Within r²SCAN, L21 Co2VSi (100) (top layer half a layer of Co, then VSi) is found to have a work function of 4.23 eV. In experiments on Zn3O(SO4)2 (phase not stated), the formation enthalpy is -2320.4 kJ/mol (298 K). Within r²SCAN, Zn3O(SO4)2 (space group Cmcm, No. 63) is found to have an energy of formation of -1.57 eV per atom.